Simulation summary

The (10-10) surface of Hf2Mn3Si (space group P63/mmc) was studied in r2SCAN meta-GGA, where its E_vac − EF equals 4.24 eV. Within r2SCAN meta-GGA, the (011) surface of B19 IrW is found to have an E_vac − EF of 4.74 eV. Within r2SCAN meta-GGA, the (11-20) surface of Co3Mn2 (space group #166) is found to have an E_vac − EF of 4.60 eV. Within r2SCAN meta-GGA, the (110) surface of SiTa2W (space group #133) is found to have an E_vac − EF of 3.65 eV. Within GGA-PBEsol, the (210) surface of HfSn (space group #198) is found to have an E_vac − EF of 4.18 eV. Within r2SCAN meta-GGA, the (110) surface of Si3VW4 (space group #140) is found to have an E_vac − EF of 4.81 eV. The (100) surface of AgAs2P (space group I-42d) was studied in r2SCAN+rVV10, where its E_vac − EF equals 4.66 eV. The (100) surface of IO4SbY4 (space group #12) was studied in r2SCAN meta-GGA, where its E_vac − EF equals 2.46 eV. Within r2SCAN meta-GGA, the (101) surface of AlB2Fe2 (space group #65) is found to have an E_vac − EF of 4.85 eV. The (100) surface of CuNi3O4 (space group #139) was studied in r2SCAN meta-GGA, where its E_vac − EF equals 4.07 eV. The (111) surface of L12 Fe3Ge was studied in r2SCAN meta-GGA, where its E_vac − EF equals 4.65 eV. Within r2SCAN meta-GGA, the (11-22) surface of AlOs2Ta (space group #164) is found to have an E_vac − EF of 4.49 eV.